DFT results

Formula & Functional & Remark & σ$_{GB}$ (grain boundary energy) [J m-2] \\
\hline
the Σ3 (55-7)/(-1-13)[1-10] asymmetric tilt grain boundary in diamond-cubic Si & PBEsol & not checked against measurements; a lower structure may exist; the boundary was relaxed in a higher electronic state & 0.565 \\